Computed values

| Formula | Case | Functional | Remark | Interatomic distance between the reacting silicon and chlorine atoms at the transition state [angstrom] | Interatomic distance between the reacting hafnium and oxygen atoms at the transition state [angstrom] | Interatomic distance between the reacting silicon and oxygen atoms at the transition state [angstrom] | Interatomic distance between the reacting hafnium and chlorine atoms at the transition state [angstrom] |
|---|---|---|---|---|---|---|---|
| amorphous InGaZnO4 surface bearing 6.9 OH groups per nm² | reaction O-[C3H9Si]* + HfCl4 → O-HfCl3* + [C3H9Si]Cl at a full inhibitor layer of (dimethylamino)trimethylsilane (bound by SiMe3(NMe2) + H* → SiC3H9* + C2H7N; 3.4 per nm²), less one molecule per cell,, 1.16 nm² cell | r2SCAN+rVV10 | one patch of a glass that a learned potential made; the slab has a lower form | 2.47 | 2.11 | 2.38 | 2.59 |
| amorphous Al2O3 surface bearing 7.2 OH groups per nm² | reaction O-[C4H12NSi]* + HfCl4 → O-HfCl3* + [C4H12NSi]Cl at a full inhibitor layer of bis(dimethylamino)dimethylsilane (bound by SiMe2(NMe2)2 + H* → SiC4H12N* + C2H7N; 1.8 per nm²), less one molecule per cell,, 1.11 nm² cell | r2SCAN+rVV10 | an unconfirmed saddle; one patch of a glass that a learned potential made; the slab has a lower form | 2.30 | 1.94 | 2.22 | 2.69 |